Simulation summary

We ran DFT-r2SCAN on Y2Ir3PdGa4 (space group C222) and found that its length of lattice vector a is 5.866 Å, its lattice constant b is 5.868 Å and its lattice parameter c is 10.43 Å.
When a Ni atom occupying an Au lattice site in Ti2VAu (space group P4/mmm) (1-in-8 replacement) is calculated with DFT-r2SCAN, the substitutional energy is 0.6 eV.
We ran TASK on AlBAs2 (11-20) (space group R3m) (3.7 Å thick layer) and found that its EA is 3.9 eV.
When the (100) surface of SrCuNiP2 (space group I-4m2) (12.0 Å film) is calculated with HSEsol, the electron work function is 3.5 eV.
When a sheet of SnPtSe4 (space group C2/m) (1 layer) is calculated with rev-vdW-DF2, the electron band mass is 0.44 m₀.
When MgHfAs2 (11-20) (space group R-3m) (11.4 Å thick layer) is calculated with DFT-PBEsol, the surface energy γ is 1.1 J m⁻².
We ran DFT-r2SCAN on Ca2RhF8 (001) (space group C2/m) (8.5 Å thick layer) and found that its EA is 6.1 eV.
When the (110) surface of RhPt5 (space group P4/mmm) (7.8 Å film) is calculated with DFT-r2SCAN, the average nearest-neighbor distance ⟨d_NN⟩ is 2.703 Å, the slab thickness between the outermost nuclei is 5.752 Å and the min. internuclear distance is 2.656 Å.
We ran r2SCAN+rVV10+SOC on TaPtZn2 (110) (space group P4mm) (4.0 Å thick layer) and found that its computed bandgap energy is 0.0 eV.
We ran HSE12+SOC on TiWCr2N2 (110) (space group P4mm) (4.1 Å thick layer) and found that its electron work function is 4.0 eV.
We ran PET-OMat-S (machine-learned potential) on a neutral Sb vacancy (5-fold site) in Sr2CaPd4Sb3 (space group P-4m2) (30-atom cell, from the pure elements) and found that its E_f is 2.4 eV.
We ran MACE-MPA-0 (machine-learned potential) on Ta4N5 (space group I4/m) and found that its cell volume per atom is 11 Å3/atom.